A neutral C vacancy (VC) (site 1 of 5) in 15R-SiC (40-site supercell) was studied in GFN1-xTB (tight binding) (remark: doubtful), where its theoretical largest eigenvalue gap in the neighborhood of the Fermi level equals 0.304 eV. As measured, undoped SiC (15R, R3m) has a band gap of 3.0 eV (indirect). Within PBE+D3(BJ), InSbSe$_3$ in R3m, rhombohedral is found to have a formation energy of -0.39 eV per atom. Within GGA-PBEsol, the (0 0 1) surface of paratellurite (TeO$_2$) (9.3-Å-thick slab) is found to have a γ$_{surf}$ of 0.61 J m⁻². A neutral P vacancy (next to 3 Ag and 6 Ca) in Ca3Ag3AsP2 in P3 (27-atom cell) was studied in HSE (remark: doubtful: the step to a band edge, which was taken from another method's bands, may not hold here), where its theoretical largest eigenvalue gap in the neighborhood of the Fermi level equals 0.298 eV and its theoretical highest occupied to lowest unoccupied eigenvalue gap equals 0.298 eV. The (110) surface of CrB4 in Immm (4.8 Å film) was studied in r2SCAN+rVV10 (remark: doubtful), where its vacuum work function equals 5.29 eV. Within GGA-PBEsol, ZnCdIn4O8 in F-43m is found to have a shear modulus (VRH average) of 47.92 GPa, a Hill-averaged Young's modulus of 129.2 GPa, a max. Γ phonon freq. (computed cell) of 616.4 cm⁻¹, a mixing energy relative to ZnIn$_2$O$_4$ and CdIn$_2$O$_4$ in the Fd-3m structure of 10.82 meV per atom, a VRH Poisson's ratio of 0.348 and a speed of sound (longitudinal, polycrystalline) of 5.534 km s⁻¹. P substituting for Se in beta-AuSe in C2/m (1 in 18) was studied in PBE+D3(BJ), where its substitution energy equals 0.62 eV. Within revPBE, a neutral Ta-on-Lu antisite (site 1 of 2) in Lu2TaNbO8 in P2 (24-atom cell) is found to have a M$_{tot}$ per cell of 1.999 μB and a highest spin moment of any atom of 0.497 μB. zirconium aluminum carbide (Zr$_5$Al$_2$C$_3$) in C2/m, monoclinic was studied in GGA-PBEsol, where its a-axis lattice constant equals 5.717 angstrom, its lattice constant b equals 3.300 angstrom and its length of lattice vector c equals 17.27 angstrom. Within WC, the (0 0 1) surface of body-centered cubic Nb (11.4-Å-thick slab) (remark: doubtful: it includes the strain energy of another functional's geometry) is found to have a γ$_{surf}$ of 2.65 J m⁻². Experiment gives Nb (Im-3m) a mean surface energy of 2.1 J/m² (high temperature, near melting point). The (1 1 0) surface of zinc-blende BP in F-43m, cubic (16.0-Å-thick slab) was studied in GGA-PBEsol, where its electron affinity χ equals 5.20 eV. Al$_3$PAs$_2$ in I-4m2, tetragonal was studied in B3LYP, where its theoretical largest eigenvalue gap in the neighborhood of the Fermi level equals 2.793 eV and its theoretical highest occupied to lowest unoccupied eigenvalue gap equals 2.793 eV. NaAgCo2O4 in C2/m was studied in GGA-PBEsol, where its formation energy equals -1.02 eV per atom. An Al-for-Si substitution (AlSi) in Mg$_2$GeSiN$_4$ in Pc, monoclinic (substituted fraction x = 1/4) was studied in LDA (remark: doubtful), where its M$_{tot}$ per cell equals 0.000 μB and its highest spin moment of any atom equals 0.000 μB. Within GGA-PBEsol, Pb$_6$Te$_2$SeS$_3$ in C2/m, monoclinic is found to have a formation energy of -0.47 eV per atom. Within SevenNet-l3i5 (machine-learned potential), intermetallic Mg$_2$AgAu in P4/mmm, tetragonal is found to have an incompressibility of 71 GPa.